{"formula": "ZrSnSe₄", "sg": "P-3m1, trigonal", "case": "Bi dopant on a Sn site, 1 in 4", "xc": "r2SCAN+D3(BJ)", "lattice parameter a [Å]": 3.832, "c [Å]": 12.43, "mean dopant–neighbour distance over the 6 closest atoms [Å]": 2.827, "relative change in volume per atom [%]": 1.657}
{"formula": "MgSnCdZnO4", "sg": "Pmmm", "xc": "PBE+U", "mean density of states in a window of roughly ±0.4 eV centred on EF [states/eV per atom]": 0.118}
{"formula": "(0001)-oriented C40 chromium disilicide surface", "case": "6.3 Å film", "experimental value": "CrSi2 (C40, P6222): work function 3.9 eV", "xc": "LAK", "electron work function [eV]": 4.2}
{"formula": "As₄TeSe₅", "case": "2D sheet", "xc": "DFT (PBEsol)", "alloy formation energy referenced to the corresponding As₂Se₃ and As₂Te₃ sheets [meV/atom]": 7.951}
{"formula": "zinc-blende GaSb", "sg": "F-43m", "experimental value": "longitudinal speed of sound 4.3 km/s, transverse speed of sound 2.52 km/s, Debye temperature 270 K (zincblende, 80 K, calorimetric, specific heat)", "xc": "PBE+D3", "remark": "doubtful", "longitudinal sound speed in the polycrystalline material [km s⁻¹]": 4.070, "shear sound speed (polycrystalline) [km s⁻¹]": 2.300, "θD from the mean sound velocity [K]": 245.3}
{"formula": "BaSrHf2O6", "sg": "Cmmm", "xc": "SevenNet-0 (machine-learned potential)", "cell volume per atom [Å^3/atom]": 14}
{"formula": "(10-10)-oriented tungsten mononitride surface", "sg": "P6₃/mmc, hexagonal", "case": "9.8 Å film", "experimental value": "WN (phase not stated): work function 5 eV (capacitor top electrode material)", "xc": "DFT (PBE)", "electron work function [eV]": 4.5}
{"formula": "RbAlHf₂S₅O", "sg": "Amm2, orthorhombic", "xc": "SevenNet-l3i5+D3(BJ) (machine-learned potential)", "θD from the mean sound velocity [K]": 312.8}
{"formula": "Ti₄C₃N", "sg": "R-3m, rhombohedral", "xc": "PET-OMAD-S (machine-learned potential)", "enthalpy of formation [eV atom⁻¹]": -1.2}
{"formula": "PdCoIr₂Si₈", "sg": "Cmmm, orthorhombic", "case": "Fe dopant on an Ir site, 1 in 4", "xc": "AM05", "mean density of states in a window of roughly ±0.4 eV centred on EF [states/eV per atom]": 0.326}
{"formula": "Ba2TiNbO6", "sg": "P4/mmm", "case": "Sn substituting for Ti, 1 in 4", "xc": "DFT (PBE)", "lattice parameter a [Å]": 4.103, "c [Å]": 8.215, "mean dopant–neighbour distance over the 6 closest atoms [Å]": 2.095, "relative change in volume per atom [%]": 1.448}
{"formula": "(100)-oriented B-type yttrium sesquioxide surface", "case": "11.3 Å film", "xc": "r2SCAN meta-GGA", "VBM depth below vacuum [eV]": 5.4}
{"formula": "LaTaO4", "sg": "I-4m2", "case": "(100) surface, 10.0 Å film", "xc": "DFT (PBE)", "E_vac − E_CBM [eV]": 3.0}
{"formula": "indium monoantimonide", "case": "thin film exposing the (110) face, about 9 Å thick, with N for the outermost Sb", "xc": "DFT (PBEsol)", "electron work function [eV]": 4.5}
{"formula": "Nb2W3", "sg": "Fmmm", "xc": "PET-MAD-S 1.6 (machine-learned potential)", "remark": "without LO-TO splitting", "highest phonon wavenumber at q = 0 (without LO–TO splitting) [cm^-1]": 188}
{"formula": "(100)-oriented NdRh₂Si₂ surface", "sg": "I4/mmm, tetragonal", "case": "4.0 Å film", "xc": "DFT (PBE)", "electron work function [eV]": 3.8}